DFT results

Formula & Space group & Case & Method & Remark & Result & measured \\
\hline
HfAl$_4$C$_4$ & P$\bar{3}$m1 & - & RPBE & doubtful: it includes the strain energy of another functional's geometry & ΔH$_f$ -0.3 eV per atom & - \\
CsV2P2 & I4/mmm & - & PBEsol & - & near-Fermi-level density of states (DOS, window half-width ≈ 0.2 eV) 0.863 states/eV per atom & - \\
NbCu & P4/nmm & - & PET-MAD-S 1.6 (machine-learned potential) & - & min. optical phonon freq. at Γ (imag. as negative) 128.8 cm-1 & - \\
MoWS$_4$ & - & 2D slab, uniaxial ΔL/L$_0$ = +2% along the in-plane direction orthogonal to a shortest lattice vector & r2SCAN & - & calculated band gap E$_g$ 1.6 eV & - \\
Fe6CuSn4 & R-3m & - & PBEsol & - & net magnetization 1.1 Bohr magnetons per atom & - \\
WReS$_2$Se$_2$ & P$\bar{6}$m2 & - & PBE+D3(BJ) & - & net magnetization 0.1 Bohr magnetons per atom & - \\
Hf$_3$SSe$_5$ & R3 & (0001) plane strained biaxially by -0.5% & SCAN & - & calculated E$_g$ (direct) 1.520 eV & - \\
GaSe (gallium selenide) & - & 2D slab & HSE06@PBE & - & ionization potential 6.3 eV & - \\
normal spinel magnesium orthotitanate & Fd$\bar{3}$m & - & PBE & - & atomic volume 11 Å³ per atom & - \\
CdSiNSb & P3m1 & at 1.5 GPa & LDA & - & atomic volume 20 Å³ per atom & - \\
SnSSe & P2/m & +3% uniaxial deformation along [001], cell otherwise fixed & PBE+D3 & without LO-TO splitting & highest optical phonon frequency at Γ 290 cm-1 & - \\
Cd$_2$PI & R3m & +1% uniaxial deformation along [1$\bar{1}$00] & PBEsol & - & atomic volume 31 Å³ per atom & - \\
ZrSnSSe3 & P3m1 & -1% biaxial strain in the (0001) plane & CHGNet 0.3.0+D3(BJ) (machine-learned potential) & - & ΔE vs. the undeformed cell 0.835 meV/atom; mean in-plane stress σ$_∥$ (positive = tensile) -0.602 GPa & - \\
WMoCuAl5 & P4/mmm & +0.8% biaxial strain in the (001) plane & LDA & doubtful & near-Fermi-level density of states (DOS, window half-width ≈ 0.2 eV) 0.122 states/eV per atom & - \\
SmMn2Si2 & I4/mmm, No. 139 & - & PBEsol & - & atomic volume 16 Å³ per atom & - \\
Li$_4$SiGeO$_6$ & Cm & +2.4% uniaxial deformation along [001], cell otherwise fixed & rigid-ion Morse (force field) & - & ΔE vs. the undeformed cell 2.427 meV/atom; uniaxial stress σ (positive in tension) 2.997 GPa & - \\
BSbO$_4$ & I4$_1$/amd & - & r2SCAN+D3(BJ) & - & orientationally averaged effective hole mass (harmonic average) 1.754 m0 & - \\
WSiC2 & Pm & +0.5% uniaxial strain along [010] & SevenNet-l3i5 (machine-learned potential) & - & ΔE vs. the undeformed cell 0.222 meV/atom; uniaxial stress σ (positive in tension) 1.213 GPa & - \\
PbSi$_4$C$_3$Ge$_2$ & I$\bar{4}$m2 & - & PBE & - & ΔH$_f$ 0.5 eV per atom & - \\
Zr$_2$SrBaO$_6$ & P4/mmm & - & PBEsol & - & unit cell dimension a 4.162 Å; lattice constant c 8.322 Å; mass density 5.798 g/cc; avg. NN distance r$_{NN}$ 2.244 Å; shortest Sr–neighbor distance in the first coordination shell 2.903 Å; distance from strontium to the furthest atom in its first coordination sphere 2.943 Å & - \\
Mo$_3$WS$_8$ & Pmm2 & - & GFN1-xTB (tight binding) & doubtful: it relaxed to a cell whose proportions differ from the given one's by over 8% & m$_e$* 0.83 m0 & - \\
NbTa$_2$TiC$_4$ & P2/m & (001) plane strained biaxially by +0.75% & r2SCAN & - & unit cell dimension a 5.475 Å; cell length b 3.166 Å; lattice constant c 5.422 Å; mass density 10.33 g/cc; avg. NN distance r$_{NN}$ 2.222 Å; shortest Ta–neighbor distance in the first coordination shell 2.217 Å & - \\
B1 lithium chloride & - & - & WC & - & calculated E$_g$ (direct) 6.087 eV & band gap 9.4 eV (rock salt, mostly low-temperature values) \\
Al$_2$GaInS$_6$ & R3 & - & PBE & - & orientationally averaged effective hole mass (harmonic average) 0.662 m0 & - \\